First-principles data

We ran r2SCAN ΔSCF on r2SCAN+rVV10 geometries on an F atom (bonded to C, and to Al of the surface) of intact adsorbed hexafluorobutadiene on amorphous Al₂O₃ bearing 7.2 fluorine atoms per square nanometer (surface concentration Γ = 0.90 nm⁻²) (remark: not checked against measurements; one small patch, and a learned potential made the glass; the surface is metastable, as it has a lower form) and found that its EB(F 1s) − EB(F 1s of gaseous C₄F₆, site bonded to C at 1.35 Å) is 1.03 eV, its initial-state part of the F 1s shift (relative to F bonded to C in gaseous C4F6, 1.35 Å from its heavy neighbour) is 2.29 eV and its final-state (screening) part of the F 1s shift (relative to F bonded to C in gaseous C4F6, 1.35 Å from its heavy neighbour) is -1.26 eV.
We ran r2SCAN ΔSCF on r2SCAN+rVV10 geometries on an F atom (bonded to C; one of 6 alike) of intact adsorbed hexafluoroacetylacetone (enol) on (111)-oriented bixbyite In₂O₃ with a bare surface (surface concentration Γ = 0.56 nm⁻²) (remark: not checked against measurements) and found that its F 1s chemical shift relative to F bonded to C in gas-phase Hhfac, mean over 6 alike atoms is -1.63 eV, its initial-state part of the F 1s shift (relative to F bonded to C in gaseous Hhfac, a mean over 6 such atoms) is -0.68 eV and its final-state (screening) part of the F 1s shift (relative to F bonded to C in gaseous Hhfac, a mean over 6 such atoms) is -0.95 eV.
When an F atom (bonded to C, and to Hf of the surface) of intact adsorbed hexafluoroacetylacetone (enol) on bare monoclinic HfO2(001) (coverage 0.95 per nm²) is calculated with PBEsol ΔSCF on r2SCAN+rVV10 geometries (remark: not checked against measurements; the surface is metastable, as it has a lower form; at best metastable, as a reacted form is lower; a bond of the surface opens), the F 1s chemical shift relative to F bonded to C in gas-phase Hhfac, mean over 3 alike atoms is -0.70 eV.
When an F atom (bonded to C; one of 3 alike) of gaseous 2,2,2-trifluoroethanol (CF3CH2OH) (molecule in isolation) is calculated with all-electron r2SCAN ΔSCF on r2SCAN+rVV10 geometries, the F 1s BE shift (reference: F attached to H in HF vapor) is -0.11 eV.
We ran r2SCAN ΔSCF on r2SCAN+rVV10 geometries on an F atom (in F5W; bonded to W; accepting an H bond from O; one of 4 alike) of the adsorbed product of the step O-H* + WF6 → O-WF5* + HF on hydroxyl-covered β-Ga₂O₃(010) slab with 5.8 terminal and 5.8 bridging OH per nm² of surface (surface concentration Γ = 0.73 nm⁻²) (remark: not checked against measurements; the product may have lower forms) and found that its F 1s BE shift (reference: F attached to W in WF₆ vapor) is -2.37 eV, its initial-state term of ΔEB(F 1s) relative to F attached to W in WF₆ gas is -1.27 eV and its core-hole screening part of the F 1s CLS relative to F bonded to W in an isolated WF₆ molecule is -1.10 eV.
We ran HSE06 ΔSCF on r2SCAN geometries on a defect pair of silicon at the zirconium position and fluorine at the oxygen position in monoclinic ZrO₂ (charge -1, on the O site with 4 Zr at 2.15 to 2.27 Å, atom: F with 3 Zr at 2.19 to 2.29 Å, 3 O at 2.44 to 2.59 Å and 1 Si at 2.71 Å, part of the defect) (remark: such values missed their lab check, which had only other elements) and found that its F 1s core-level binding energy shift relative to substitutional F on the O site in charge state +1 is -0.91 eV.
When an F atom (bonded to Mo, and to Zn of the surface; one of 2 alike) of intact adsorbed MoF6 on wurtzite ZnO(101̄0) bearing 11.9 F per nm² after fluorination (surface concentration Γ = 0.75 nm⁻²) is calculated with r2SCAN ΔSCF on r2SCAN+rVV10 geometries (remark: not checked against measurements; the surface is metastable, as it has a lower form; partly dissociated, with a bond stretched by over 18%; at best metastable, as a reacted form is lower; a bond of the surface opens), the F 1s BE shift (reference: F attached to Mo in MoF₆ vapor) is -1.48 eV, the initial-state term of ΔEB(F 1s) relative to F attached to Mo in MoF₆ gas is -0.41 eV and the core-hole screening part of the F 1s CLS relative to F bonded to Mo in an isolated MoF₆ molecule is -1.07 eV.
When an F atom (bonded to Si of the surface) of reacted hexafluorobutadiene (split into C5H3F5 (with CH3 from the slab, with no bond to the surface) and F (on Si)) on amorphous SiO₂ bearing 4.1 silicon-bound CH₃ groups per square nanometer (surface concentration Γ = 0.69 nm⁻²) is calculated with HSE06 ΔSCF on r2SCAN+rVV10 geometries (remark: not checked against measurements; one small patch, and a learned potential made the glass; other products may be lower), the shift in F 1s binding energy relative to F–C in gaseous C₄F₆ at 1.35 Å bond length is -1.46 eV.
We ran r2SCAN ΔSCF on r2SCAN+rVV10 geometries on an F atom (in F5W; bonded to W; accepting an H bond from O; one of 4 alike) of the adsorbed product of the step O-H* + WF6 → O-WF5* + HF on OH-covered 4H-SiC (0001) face (one OH per topmost silicon atom) (surface concentration Γ = 1.02 nm⁻²) (remark: not checked against measurements; an idealized termination; the product may have lower forms; less sure, as electrons probably drifted into a level that the hole pulls down) and found that its F 1s BE shift (reference: F attached to W in WF₆ vapor) is -2.53 eV and its core-hole screening part of the F 1s CLS relative to F bonded to W in an isolated WF₆ molecule is -1.41 eV.
When an F atom (in C5HF6O2; bonded to C; one of 6 alike) of reacted hexafluoroacetylacetone (enol) (split into C5HF6O2 (on Mg) and H (on O)) on clean (100)-oriented MgO surface (surface concentration Γ = 0.71 nm⁻²) is calculated with PBEsol ΔSCF on r2SCAN+rVV10 geometries (remark: not checked against measurements; other products may be lower), the F 1s chemical shift relative to F bonded to C in gas-phase Hhfac, mean over 6 alike atoms is -1.51 eV.
When an F atom (bonded to Ti of the surface; one of 3 alike) of reacted ClF3 (split into Cl (on Ti) and 3 × F (on Ti)) on clean C54-TiSi₂(001) slab (surface concentration Γ = 0.64 nm⁻²) is calculated with RPBE ΔSCF on r2SCAN+rVV10 geometries (remark: not checked against measurements; the thin slab distorts; the surface is metastable, as it has a lower form; other products may be lower), the ΔEB(F 1s) + Φ(adsorbate-free surface), relative to the average over 3 F bonded to Cl in gaseous ClF₃ is -5.67 eV.
When an F atom (bonded to C; one of 6 alike) of intact adsorbed hexafluorobutadiene on O-precovered Ru(0001) (0.25 ML, hcp sites, 2×2) (surface concentration Γ = 0.99 nm⁻²) is calculated with PBEsol ΔSCF on r2SCAN+rVV10 geometries (remark: not checked against measurements; at best metastable, as a reacted form is lower; a bond of the surface opens), the ΔEB(F 1s) + Φ(adsorbate-free surface), relative to the average over 6 F bonded to C in gaseous C₄F₆ is -3.72 eV.
We ran r2SCAN ΔSCF on a defect pair of zirconium at the scandium position and fluorine at the oxygen position in cubic Sc₂O₃ (#206) (charge 0, on the Sc site with 6 O at 2.08 to 2.16 Å, atom: F with 3 Sc at 2.14 to 2.27 Å, 1 Zr at 2.64 Å and 4 O at 2.66 to 2.76 Å, part of the defect) (remark: such values missed their lab check, which had only other elements) and found that its F 1s core-level binding energy shift relative to substitutional F on the O site in charge state +1 is -0.68 eV, its F 1s initial-state CLS vs. F_O (q = +1) is -0.48 eV and its final-state contribution to the F 1s core-level shift relative to F on the O site in charge state +1 is -0.20 eV.
When a defect pair of a vacant oxygen site and fluorine at the oxygen position in HfSiO₄ (#141) (charge +3, atom: F with 2 Hf at 2.09 to 2.20 Å and 2 O at 2.40 to 2.53 Å, part of the defect) is calculated with HSE06 ΔSCF on r2SCAN geometries (remark: such values missed their lab check, which had only other elements), the F 1s core-level binding energy shift relative to substitutional F on the O site in charge state +1 is -2.63 eV.
We ran RPBE ΔSCF on r2SCAN+rVV10 geometries on an F atom (bonded to Ta, and to Si of the surface) of intact adsorbed TaF5 on bare NiSi(010), in the setting Pnma, whose b is the shortest axis (coverage 0.89 per nm²) (remark: not checked against measurements; the thin slab distorts; the surface is metastable, as it has a lower form; partly dissociated, with a bond stretched by over 18%; at best metastable, as a reacted form is lower) and found that its ΔEB(F 1s) + Φ(adsorbate-free surface), relative to the average over 5 F bonded to Ta in gaseous TaF₅ is -2.36 eV.
When an F atom (in F2HN, which has no bond to the surface; bonded to N; one of 2 alike) of reacted NF3 (split into F2HN (with H from the slab, with no bond to the surface) and F (on Si)) on H-terminated Si(110) (one H per top-layer Si atom) (surface concentration Γ = 0.80 nm⁻²) is calculated with PBEsol ΔSCF on r2SCAN+rVV10 geometries (remark: not checked against measurements; other products may be lower; less sure, as electrons probably drifted into a level that the hole pulls down), the F 1s BE shift (reference: F attached to N in NF₃ vapor) is -2.55 eV.